Computed values

At the PET-MAD-S 1.6 (machine-learned potential) level, O<sub>5</sub>TiW (Pmn2<sub>1</sub>, No. 31) shows a G<sub>VRH</sub> of 51.57 GPa, a Young's modulus (Voigt–Reuss–Hill average) of 138.0 GPa, a Poisson's ratio from the Hill-averaged bulk and shear moduli of 0.338, a longitudinal sound velocity v<sub>l</sub> (polycrystalline) of 6.107 km s⁻¹, an aggregate shear-wave velocity V<sub>S</sub> of 3.021 km s⁻¹ and an elastic Debye temperature θ<sub>D</sub> of 428.4 K.
According to PET-OMAD-S (machine-learned potential), Au<sub>2</sub>In<sub>3</sub>Sn (R3m, No. 160) has a G<sub>VRH</sub> of 12.15 GPa, a Young's modulus (Voigt–Reuss–Hill average) of 34.38 GPa, an elastic stiffness c11 of 83.46 GPa, an elastic stiffness c12 of 59.67 GPa, an elastic stiffness c13 of 59.74 GPa and an elastic stiffness c33 of 83.72 GPa.
At the PET-OMat-S (machine-learned potential) level, Ge<sub>2</sub>Pd<sub>6</sub>Si (P-6, No. 174) shows a G<sub>VRH</sub> of 41.66 GPa, a Young's modulus (Voigt–Reuss–Hill average) of 114.4 GPa, a frequency of the highest optical mode at Γ in the computed cell of 302.5 cm-1 and a ΔE<sub>mix</sub> vs. P-62m Pd<sub>2</sub>Ge and P-62m Pd<sub>2</sub>Si of 6.942 meV per atom.
At the PET-OMat-S (machine-learned potential) level, YbTlSSe (R3m) (remark: doubtful: it relaxed to a cell whose proportions differ from the given one's by over 8%) shows a G<sub>VRH</sub> of 24.74 GPa, a Young's modulus (Voigt–Reuss–Hill average) of 61.86 GPa, an elastic stiffness c11 of 80.74 GPa, an elastic stiffness c12 of 22.59 GPa, an elastic stiffness c13 of 23.96 GPa and an elastic stiffness c33 of 69.77 GPa.
According to PET-MAD-S 1.6 (machine-learned potential), Cd<sub>2</sub>HgS<sub>2</sub>Se (Cm, No. 8) has a G<sub>VRH</sub> of 14.08 GPa, a Young's modulus (Voigt–Reuss–Hill average) of 38.88 GPa, a Poisson's ratio from the Hill-averaged bulk and shear moduli of 0.381, a longitudinal sound velocity v<sub>l</sub> (polycrystalline) of 3.524 km s⁻¹, an aggregate shear-wave velocity V<sub>S</sub> of 1.547 km s⁻¹ and an elastic Debye temperature θ<sub>D</sub> of 173.9 K.
At the SevenNet-0 (machine-learned potential) level, GaO<sub>3</sub>Y (R3c, No. 161) shows a G<sub>VRH</sub> of 61.77 GPa, a Young's modulus (Voigt–Reuss–Hill average) of 159.9 GPa, a frequency of the highest optical mode at Γ in the computed cell of 638.2 cm-1, a ΔE<sub>mix</sub> vs. R-3c Y<sub>2</sub>O<sub>3</sub> and R-3c Ga<sub>2</sub>O<sub>3</sub> of 2.436 meV per atom, a Poisson's ratio from the Hill-averaged bulk and shear moduli of 0.295 and a longitudinal sound velocity v<sub>l</sub> (polycrystalline) of 6.021 km s⁻¹.
At the PET-OMat-S+D3(BJ) (machine-learned potential) level, CuAu-ordered AlAs<sub>2</sub>Ga shows a G<sub>VRH</sub> of 39.89 GPa, a Young's modulus (Voigt–Reuss–Hill average) of 100.6 GPa, a ΔE<sub>mix</sub> vs. F-43m AlAs and F-43m GaAs of 0.757 meV per atom, a Poisson's ratio from the Hill-averaged bulk and shear moduli of 0.261, a longitudinal sound velocity v<sub>l</sub> (polycrystalline) of 5.245 km s⁻¹ and an aggregate shear-wave velocity V<sub>S</sub> of 2.985 km s⁻¹.
At the MACE-MPA-0 (machine-learned potential) level, SnGeSi4O12 (C2) shows a G<sub>VRH</sub> of 32.19 GPa, a Young's modulus (Voigt–Reuss–Hill average) of 74.54 GPa, a frequency of the highest optical mode at Γ in the computed cell of 1077 cm-1, a ΔE<sub>mix</sub> vs. C2 GeSi<sub>2</sub>O<sub>6</sub> and C2 SnSi<sub>2</sub>O<sub>6</sub> of 3.904 meV per atom, a Poisson's ratio from the Hill-averaged bulk and shear moduli of 0.158 and a longitudinal sound velocity v<sub>l</sub> (polycrystalline) of 4.970 km s⁻¹.
At the MACE-MPA-0 (machine-learned potential) level, AlCoRu (I4mm, No. 107) shows a G<sub>VRH</sub> of 79.49 GPa, a Young's modulus (Voigt–Reuss–Hill average) of 203.3 GPa, an elastic stiffness c11 of 238.7 GPa, an elastic stiffness c12 of 80.30 GPa, an elastic stiffness c13 of 138.9 GPa and an elastic stiffness c33 of 188.2 GPa.
At the rigid-ion Morse (force field) level, cubic O<sub>3</sub>SnSr shows a G<sub>VRH</sub> of 92.95 GPa, a Young's modulus (Voigt–Reuss–Hill average) of 232.4 GPa, an elastic stiffness c11 of 288.3 GPa, an elastic stiffness c12 of 88.62 GPa, an elastic stiffness c44 of 88.62 GPa and a Poisson's ratio from the Hill-averaged bulk and shear moduli of 0.250.
At the SevenNet-0 (machine-learned potential) level, CHfW (P3m1, No. 156) shows a G<sub>VRH</sub> of 75.65 GPa, a Young's modulus (Voigt–Reuss–Hill average) of 206.1 GPa, an elastic stiffness c11 of 345.3 GPa, an elastic stiffness c12 of 174.8 GPa, an elastic stiffness c13 of 199.1 GPa and an elastic stiffness c33 of 422.5 GPa.
According to PET-OMat-S (machine-learned potential), Al<sub>3</sub>In<sub>3</sub>P<sub>2</sub>Sb<sub>4</sub> (P3m1, No. 156) has a G<sub>VRH</sub> of 24.59 GPa, a Young's modulus (Voigt–Reuss–Hill average) of 62.87 GPa, an elastic stiffness c11 of 81.11 GPa, an elastic stiffness c12 of 29.95 GPa, an elastic stiffness c13 of 26.61 GPa and an elastic stiffness c33 of 97.97 GPa.
At the PET-OMat-S (machine-learned potential) level, Mg<sub>2</sub>MnO<sub>8</sub>Pt<sub>2</sub>Ti (C2/m, No. 12) shows a G<sub>VRH</sub> of 38.94 GPa, a Young's modulus (Voigt–Reuss–Hill average) of 105.1 GPa, a frequency of the highest optical mode at Γ in the computed cell of 674.8 cm-1, a Poisson's ratio from the Hill-averaged bulk and shear moduli of 0.349, a longitudinal sound velocity v<sub>l</sub> (polycrystalline) of 5.160 km s⁻¹ and an aggregate shear-wave velocity V<sub>S</sub> of 2.482 km s⁻¹.
At the PET-OMat-S (machine-learned potential) level, AsGa<sub>3</sub>In<sub>2</sub>Sb<sub>4</sub> (Cm, No. 8) shows a G<sub>VRH</sub> of 24.22 GPa, a Young's modulus (Voigt–Reuss–Hill average) of 61.08 GPa, a frequency of the highest optical mode at Γ in the computed cell of 222.3 cm-1, a Poisson's ratio from the Hill-averaged bulk and shear moduli of 0.261, an empirically estimated Vickers hardness of 3.657 GPa and a longitudinal sound velocity v<sub>l</sub> (polycrystalline) of 3.745 km s⁻¹.
At the PBEsol level, AsIn<sub>4</sub>PSb<sub>2</sub> (Pm, No. 6) (remark: doubtful) shows a G<sub>VRH</sub> of 23.63 GPa, a Young's modulus (Voigt–Reuss–Hill average) of 61.03 GPa, a Poisson's ratio from the Hill-averaged bulk and shear moduli of 0.291, an empirically estimated Vickers hardness of 3.568 GPa, a longitudinal sound velocity v<sub>l</sub> (polycrystalline) of 3.864 km s⁻¹ and an aggregate shear-wave velocity V<sub>S</sub> of 2.096 km s⁻¹.
According to PET-MAD-S 1.6 (machine-learned potential), NbW<sub>3</sub> (Cmmm, No. 65) has a G<sub>VRH</sub> of 99.84 GPa, a Young's modulus (Voigt–Reuss–Hill average) of 256.7 GPa, a Poisson's ratio from the Hill-averaged bulk and shear moduli of 0.285, a longitudinal sound velocity v<sub>l</sub> (polycrystalline) of 4.521 km s⁻¹, an aggregate shear-wave velocity V<sub>S</sub> of 2.477 km s⁻¹ and an elastic Debye temperature θ<sub>D</sub> of 323.4 K.
At the Stillinger-Weber (force field) level, Cd<sub>5</sub>S<sub>2</sub>Se<sub>2</sub>Te (Imm2, No. 44) shows a G<sub>VRH</sub> of 31.28 GPa, a Young's modulus (Voigt–Reuss–Hill average) of 78.57 GPa, a Poisson's ratio from the Hill-averaged bulk and shear moduli of 0.256, a longitudinal sound velocity v<sub>l</sub> (polycrystalline) of 4.172 km s⁻¹, an aggregate shear-wave velocity V<sub>S</sub> of 2.389 km s⁻¹ and an elastic Debye temperature θ<sub>D</sub> of 261.4 K.
At the PBEsol level, CaSe<sub>4</sub>Sn<sub>3</sub> (Pm-3m, No. 221) shows a G<sub>VRH</sub> of 29.57 GPa, a Young's modulus (Voigt–Reuss–Hill average) of 75.26 GPa, an elastic stiffness c11 of 137.7 GPa, an elastic stiffness c12 of 13.89 GPa and an elastic stiffness c44 of 17.13 GPa.
At the PET-OMat-S (machine-learned potential) level, Fe<sub>8</sub>HfTaZr<sub>2</sub> (P3m1, No. 156) shows a G<sub>VRH</sub> of 61.57 GPa, a Young's modulus (Voigt–Reuss–Hill average) of 154.2 GPa, a frequency of the highest optical mode at Γ in the computed cell of 321.9 cm-1 and a ΔE<sub>mix</sub> vs. P-6m2 HfZrFe<sub>4</sub> and P-6m2 TaZrFe<sub>4</sub> of 1.499 meV per atom.
According to PET-OMat-S+D3(BJ) (machine-learned potential), GaIn<sub>2</sub>N<sub>6</sub>Sc<sub>3</sub> (C2, No. 5) has a G<sub>VRH</sub> of 111.8 GPa, a Young's modulus (Voigt–Reuss–Hill average) of 280.8 GPa, a frequency of the highest optical mode at Γ in the computed cell of 604.6 cm-1, a ΔE<sub>mix</sub> vs. C2 ScInN<sub>2</sub> and C2 ScGaN<sub>2</sub> of 12.58 meV per atom, a Poisson's ratio from the Hill-averaged bulk and shear moduli of 0.255 and a longitudinal sound velocity v<sub>l</sub> (polycrystalline) of 7.380 km s⁻¹.
At the PET-OMat-S+D3(BJ) (machine-learned potential) level, AlAs<sub>5</sub>Ga<sub>4</sub> (I-4, No. 82) shows a G<sub>VRH</sub> of 39.72 GPa, a Young's modulus (Voigt–Reuss–Hill average) of 99.66 GPa, a Poisson's ratio from the Hill-averaged bulk and shear moduli of 0.255, an empirically estimated Vickers hardness of 5.997 GPa, a longitudinal sound velocity v<sub>l</sub> (polycrystalline) of 4.947 km s⁻¹ and an aggregate shear-wave velocity V<sub>S</sub> of 2.838 km s⁻¹.
According to MACE-MPA-0 (machine-learned potential), CoNi<sub>2</sub>Pd (C2/m, No. 12) has a G<sub>VRH</sub> of 89.71 GPa, a Young's modulus (Voigt–Reuss–Hill average) of 232.9 GPa, a Poisson's ratio from the Hill-averaged bulk and shear moduli of 0.298, a longitudinal sound velocity v<sub>l</sub> (polycrystalline) of 5.699 km s⁻¹, an aggregate shear-wave velocity V<sub>S</sub> of 3.057 km s⁻¹ and an elastic Debye temperature θ<sub>D</sub> of 441.2 K.
At the PET-OMat-S+D3(BJ) (machine-learned potential) level, Al<sub>3</sub>GaIn<sub>2</sub>P<sub>6</sub> (Cm, No. 8) shows a G<sub>VRH</sub> of 40.06 GPa, a Young's modulus (Voigt–Reuss–Hill average) of 102.7 GPa, a frequency of the highest optical mode at Γ in the computed cell of 426.3 cm-1 and a ΔE<sub>mix</sub> vs. R3m GaAlP<sub>2</sub> and R3m InAlP<sub>2</sub> of -2.450 meV per atom.
According to PET-OMat-S (machine-learned potential), Hf2VC3 (Immm) has a G<sub>VRH</sub> of 169.9 GPa, a Young's modulus (Voigt–Reuss–Hill average) of 412.8 GPa, a frequency of the highest optical mode at Γ in the computed cell of 685.9 cm-1, a ΔE<sub>mix</sub> vs. Fm-3m HfC and Fm-3m VC of 102 meV per atom, a Poisson's ratio from the Hill-averaged bulk and shear moduli of 0.215 and a longitudinal sound velocity v<sub>l</sub> (polycrystalline) of 6.589 km s⁻¹.